With r2SCAN+rVV10//rev-vdW-DF2, we obtain for breakdown of CH2C(O)CHCC already adsorbed on ruthenium (10-11) into CCCHCO* and CH2* (remark: the same calculation in rev-vdW-DF2 missed its lab check) an activation barrier from the adsorbed reactant of 1.06 eV.

Calculations on the dissociation of adsorbed BH2Br into adsorbed BHBr and H on Mo(110) with r2SCAN+rVV10//rev-vdW-DF2 (remark: the same calculation in rev-vdW-DF2 missed its lab check) yield an activation barrier from the adsorbed reactant of 0.53 eV and an energy of the transition state relative to the gas-phase reactant of -2.66 eV.